{"compound": "KNbO₃ in its perovskite form", "system": "R3m phase, (001) film, biaxial strain of 0%, a ≤ b in pseudocubic notation", "method": "DFT-LDA", "remark": "the same calculation in r2SCAN+rVV10 missed its lab check; the cell is polar, so this may be a frozen ferroelectric's response; r2SCAN+rVV10 missed a lab check of how strain shifts anatase's soft mode", "soft phonon frequency for polarization along a [cm-1]": 154, "frequency of the soft mode polarized along b [cm-1]": 154, "frequency of the soft mode polarized along c [cm-1]": 155, "ratio of the soft-mode dielectric strength to the ionic permittivity along a": 0.55, "Δε_soft/ε_ion along b": 0.55, "soft-mode fraction of the ionic dielectric tensor component ε_ion,cc": 0.71}
{"compound": "h-BN", "space_group": "P63/mmc", "system": "O on N's site, at the measured lattice, charge +1, atom: N with 3 B at 1.41 to 1.47 Å, 2.5 Å from the defect", "method": "PBEsol ΔSCF on r2SCAN geometries", "remark": "such values missed their lab check", "N 1s core-electron binding energy shift (ΔCEBE) relative to the pristine lattice [eV]": 1.34}
{"compound": "bare Cu(111)", "system": "MoO2Cl2 adsorbed on a full inhibitor layer of acetic acid (bound by AcOH → C2H3O2* + ½ H2; 6.7 per nm²), 1.48 nm² cell", "method": "rev-vdW-DF2//r2SCAN+rVV10", "remark": "not checked against measurements", "molecular ΔE_ads (negative for binding) [eV]": -0.44}
{"compound": "the gas-phase reaction Ge(OMe)4 → GeH(OMe)3 + HCHO", "method": "ωB97M(2)//PBE0-D3(BJ)", "remark": "not checked against measurements", "HTS − H_reactants at 298 K, single step [kJ mol⁻¹]": 275.4}
{"compound": "an isolated pair of neutral N and Mo atoms", "system": "lowest electronic state found, classical scattering by the repulsive part of the potential, by centre-of-mass energy", "method": "scalar-relativistic MP2", "remark": "not checked against measurements", "transport cross-section σtr at E = 100 eV [Å²]": 2.43, "transport cross-section σtr at E = 300 eV [Å²]": 1.52, "transport cross-section σtr at E = 1000 eV [Å²]": 0.741}
{"compound": "SiO₂(101) (α-cristobalite, single SiOH: 4.9 nm⁻²)", "system": "surface O atom (bonded to Si, and to Hf of the adsorbate; 0.3 Å below the adsorbate-free surface's top heavy atom) beside the adsorbed product of the step O-HfCl3* + H2S → O-HfCl2(SH)* + HCl (earlier: HfCl4 binds at O-H and loses Cl as HCl), θ = 0.61 nm⁻²", "method": "r2SCAN ΔSCF on r2SCAN+rVV10 geometries", "remark": "its lab check passed, but had no case like this; the product may have lower forms", "O 1s binding energy (referenced to the vacuum level of the adsorbate-free surface, calibrated to one measured line) [eV]": 537.17, "O 1s core-level shift with respect to the substrate line [eV]": -0.80, "O 1s core-level shift excluding final-state screening, relative to the same line of the substrate [eV]": -0.12, "core-hole screening contribution to the O 1s BE shift relative to the substrate signal [eV]": -0.68}
{"compound": "slab model of the orthorhombic Pca21 ZrO₂ (111) surface (free-standing, 10 cation layers)", "system": "polarized along c, with F⁻ adsorbates on the positive surface and fluorine substituted for oxygen on the negative, each at a coverage of 1 per 46 Å²", "method": "r2SCAN+rVV10", "remark": "not checked against measurements", "average net cation charge from Bader analysis in cation layer 7, counted from the face with positive bound charge [e]": 2.68, "average net cation charge from Bader analysis in cation layer 8, counted from the face with positive bound charge [e]": 2.68, "average net cation charge from Bader analysis in cation layer 9, counted from the face with positive bound charge [e]": 2.68, "average net cation charge from Bader analysis in cation layer 10, counted from the face with positive bound charge [e]": 2.66}
{"compound": "amorphous InGaZnO4 of low density (5.24 g/cm³)", "system": "O atom (neighbours Ga at 1.87 Å (which has 3 O), Ga at 2.01 Å (5 O), In at 2.02 Å (4 O); 3.29 Å from the defect) at an O vacancy (charge +1; the missing O was bonded to 1 Ga and 3 Zn; nearest metals Ga at 1.8 Å, Zn at 2.5 Å, Zn at 2.5 Å, Zn at 2.7 Å and Zn at 3.7 Å)", "method": "HSE06 on r2SCAN geometries", "remark": "a learned potential made the glass; this form is never the stable one in HSE06", "Ns↑ − Ns↓ in the atom's PAW sphere [electrons]": 0.006, "p-projected spin density integrated over the atomic PAW sphere [electrons]": 0.042}
{"compound": "the reaction cyclo[CH2CH2CHCHCH]* → CpH* + H* on Si-terminated Mo3Si(110)", "method": "r2SCAN+rVV10//rev-vdW-DF2", "remark": "not checked against measurements", "reaction energy relative to isolated adsorbed species, without coadsorbate interactions [eV]": 0.28}
{"compound": "Ti–Tl pair (neutral atoms, isolated)", "system": "interaction energy as a fraction of the bare internuclear repulsion, lowest state identified", "method": "scalar-relativistic r2SCAN", "remark": "not checked against measurements", "Coulomb screening factor for atoms 0.3 Å apart": 0.117, "Coulomb screening factor for atoms 0.35 Å apart": 0.0912, "Coulomb screening factor for atoms 0.4 Å apart": 0.0715, "Coulomb screening factor for atoms 0.45 Å apart": 0.0568, "Coulomb screening factor for atoms 0.5 Å apart": 0.0459, "Coulomb screening factor for atoms 0.6 Å apart": 0.0308}
{"compound": "3-layer MoSe₂ nanosheet with AbA–BcB–CbC interlayer registry", "system": "stacking notation starts at the bottom, capitals mark anions", "method": "HSE06 on r2SCAN+rVV10 geometries", "remark": "not checked against measurements", "calculated band gap Eg [eV]": 1.62}
{"compound": "H₂Se(ads) on bare α-phase Al₂O₃(0001)", "system": "coverage 0.73 per nm², reacted: split into SeH (on Al) and H (on O), 1 Se-H bond opened", "method": "RPBE-D3//r2SCAN+rVV10", "remark": "not checked against measurements; other products may be lower", "E_ads for reactive adsorption from the gas phase (negative if exothermic) [eV]": -1.65}
{"compound": "non-crystalline In–Ga–Zn oxide with [In]:[Ga]:[Zn] = 1:3:6", "system": "O atom (bonded to 1 Ga and 2 Zn at 1.81 to 2.01 Å), no defects, quench #4", "method": "HSE06 on r2SCAN geometries", "remark": "such values missed their lab check; a learned potential made the glass; the sign means little, as η is near 1", "electric quadrupole coupling constant C_Q of the O-17 nucleus [MHz]": -5.06}
{"compound": "Sr-substituted Pbca HfO₂ (antipolar orthorhombic), Sr/(all cations) = 3.12%, compensating O vacancy site fraction = 1.56%", "system": "in-plane cell vectors of the polar phase's (001) plane scaled by +3% biaxial strain, own orientation of lowest energy, one special quasi-random Hf₃₁SrO₆₃ cell", "method": "r2SCAN+rVV10", "remark": "not checked against measurements", "calculated band gap Eg (counting any defect levels) [eV]": 4.62}
{"compound": "fully CH₃-capped Si(111) (1:1 ratio of CH₃ to top-layer Si)", "system": "etch step (*Si)3Si(CH3) + H2O(g) + H2O(g) → (*Si)3Si(OH) + CH4(g) + H2O(g) (H2O replacing CH3, with a second H2O as the proton's relay), periodic slab with a lateral area of 1.15 nm²", "method": "rev-vdW-DF2//r2SCAN+rVV10", "remark": "r2SCAN+rVV10 missed its lab check on barriers", "energy barrier from the adsorbed reactants to the transition state [eV]": 3.14, "barrier height relative to the separated reactants [eV]": 2.69, "energy barrier for the back reaction from the adsorbed product complex [eV]": 3.94}
{"compound": "the gas-phase reaction GeEt2 → GeEt + Et", "method": "r2SCAN-D4//PBE0-D3(BJ)", "bond strength as the dissociation enthalpy at T = 298 K [kJ mol⁻¹]": 234.2}
{"compound": "gaseous Pt(C2H4)(CO)3⁻", "system": "doublet, in loosely held pieces, anion of: tricarbonyl(ethylene)platinum", "method": "ωB97X-D3(BJ)", "Hirshfeld charge q(Pt) [e]": -0.01, "unpaired spin population on platinum from Hirshfeld analysis": 0.17}
{"compound": "iridium", "space_group": "Fm3̄m, No. 225", "system": "unsupported (100) film with a thickness of 0.77 nm, made, 4 monolayers", "method": "PBEsol on rescaled r2SCAN geometries", "density of states at the Fermi level [states/(eV atom)]": 1.49}
{"compound": "Cu–Rh pair (neutral atoms, isolated)", "system": "energies in the center-of-mass system, collision at zero impact parameter, lowest state found", "method": "scalar-relativistic r2SCAN", "remark": "not checked against measurements", "minimum approach distance at an energy of 1000 eV [Å]": 0.608, "minimum approach distance at an energy of 3000 eV [Å]": 0.4368}
{"compound": "non-crystalline In–Ga–Zn oxide with [In]:[Ga]:[Zn] = 2:3:1", "system": "Zn atom (neighbours O at 1.93, 1.95, 1.95 and 2.29 Å; H at 1.75 Å; nearest metal Ga at 2.88 Å; 1.75 Å from the defect) at interstitial H (charge 0; as H on metal; nearest metals Zn at 1.8 Å, Ga at 2.2 Å, In at 2.5 Å, Ga at 3.2 Å and Ga at 3.4 Å)", "method": "HSE06 on r2SCAN geometries", "remark": "a learned potential made the glass; the structure isn't a minimum in HSE06; this form is never the stable one in HSE06", "Ns↑ − Ns↓ in the atom's PAW sphere [electrons]": -0.008, "p-projected spin density integrated over the atomic PAW sphere [electrons]": 0.004, "d component of the site-projected spin magnetisation (PAW sphere) [electrons]": 0.040}
{"compound": "B-Ta2O5", "space_group": "C2/c", "system": "Rh on Ta's site", "method": "r²SCAN", "shortest Rh–O separation, defect charge +3 [Å]": 1.81, "Δr(Rh) from the lattice site, q = +3 [Å]": 0.17, "shortest Rh–O separation, defect charge +2 [Å]": 1.82, "Δr(Rh) from the lattice site, q = +2 [Å]": 0.16, "shortest Rh–O separation, defect charge +1 [Å]": 1.81, "Δr(Rh) from the lattice site, q = +1 [Å]": 0.13}
{"compound": "oxygen vacancy near the a-HfO₂/a-InGa₃Zn₂O₈ interface", "system": "1.4 Å into the amorphous InGa3Zn2O8 from interface 1, total charge +1, reaction: H in the O vacancy → the vacancy + H on a nearby anion", "method": "HISS + transition-state theory with a kT/h prefactor", "remark": "one path at one site in one model; not checked against measurements", "log10 of the forward rate constant (s⁻¹) from the ZPE-corrected barrier at 125 °C": 1.1, "log10 of the forward rate constant (s⁻¹) from the ZPE-corrected barrier at 400 °C": 6.2, "log10 of the reverse-reaction rate per second with zero-point vibrational energy correction, 125 °C": -3.4, "log10 of the reverse-reaction rate per second with zero-point vibrational energy correction, 400 °C": 3.5}
{"compound": "a-In-Zn-O (cation ratio In:Zn = 2:1)", "system": "O atom (neighbours Zn at 1.99 Å (which has 4 O), In at 2.10 Å (5 O), In at 2.15 Å (5 O)), no defects, quench #1", "method": "r²SCAN", "remark": "not checked against measurements; a learned potential made the glass", "initial-state O 1s core-level shift (CLS) from the mean O binding energy in the defect-free film [eV]": 0.07}
{"compound": "GaN (wurtzite)", "system": "(0001)-oriented film at +3% epitaxial strain, biaxial, uniform switching through the hexagonal layered (h-BN-type) phase", "method": "r2SCAN+rVV10", "cell volume per cation at the saddle point [Å3]": 22.14, "c/a ratio at the saddle point": 1.459, "calculated band gap Eg (at the transition state) [eV]": 1.99}